Simulation summary

Compound; Space group; Method; E_form [eV per atom]
Sc5SiTe4; I4/m, tetragonal; r²SCAN+rVV10; -1.3
Hg6Si2O7; C2/m; DFT-r2SCAN; -1.4
monoclinic Al2SrSi2O8; C2/c, monoclinic; DFT-r2SCAN; -3.3
Nb2Ti5O14; Cmmm, orthorhombic; DFT-r2SCAN; -3.2